Simulation summary

[PBEsol on HSE06 geometries] monoclinic HfO2 [P21/c, No. 14], bismuth dopant on a hafnium site, charge 0, spin 1/2, about C1 symmetry, nucleus: O with 2 Hf at 2.06 to 2.07 Å and 1 Bi at 2.19 Å, 2.19 Å from the atom with the most spin (remark: this charge is never the stable one; the sign means little, as η is near 1): ¹⁷O quadrupolar coupling constant CQ = -2.17 MHz
[r2SCAN on HSE06 geometries] monoclinic ZrO2, germanium-lanthanum pair (Ge_{Zr}–La_{Zr}), charge 0, spin 1/2, about C1 symmetry, nucleus: O with 3 Zr at 2.06 to 2.14 Å, 2.7 Å from the atom with the most spin (remark: a lower, rearranged state exists): ¹⁷O quadrupolar coupling constant CQ = -0.42 MHz, Voronoi atomic spin population ρ = 0.025 electrons
[PBEsol on HSE06 geometries] alpha-Al2O3, carbon-magnesium pair (C_{Al}–Mg_{Al}), charge +2, spin 1, about C1 symmetry, nucleus: O with 4 Al at 1.86 to 2.03 Å, 2.5 Å from the atom with the most spin (remark: the sign means little, as η is near 1): ¹⁷O quadrupolar coupling constant CQ = 0.83 MHz